At the r²SCAN level, an O atom (neighbours Ga at 1.83 Å (which has 4 O), Zn at 1.97 Å (4 O), Zn at 2.10 Å (4 O), Zn at 2.25 Å (5 O); 2.92 Å from the defect) at an O vacancy (charge +1; the missing O was bonded to 1 Ga and 3 Zn; nearest metals Zn at 1.7 Å, Zn at 1.7 Å, Zn at 2.5 Å, Ga at 2.8 Å and Zn at 3.1 Å) in a-InGaZnO (In:Ga:Zn = 1:3:6) (remark: a learned potential made the glass; this form is never the stable one in HSE06) shows a net s spin on the atom (in its PAW sphere) of 0.006 electrons and a net p spin on the atom (in its PAW sphere) of 0.035 electrons.
According to r2SCAN on r2SCAN+rVV10 geometries, a C atom (in C8H24N4Ta; bonded to 3 H and N; one of 7 alike) of reacted Ta(NMe2)5 (split into C8H24N4Ta (on Si and Ti) and C2H6N (on Ti)) on clean (001) face of TiSi$_{2}$ in the C54 structure (coverage 0.64 per nm²) (remark: the thin slab distorts; the surface is metastable, as it has a lower form; other products may be lower) has a Bader charge of C (ground state) of 0.35 e, a Bader charge of C (with the core hole, counting its charge) of -0.77 e, an adsorbate's gain of Bader electrons with the core hole (which overstates the charge transfer) of 0.57 and a range of the initial-state C 1s shifts over the like atoms (highest less lowest) of 0.66 eV.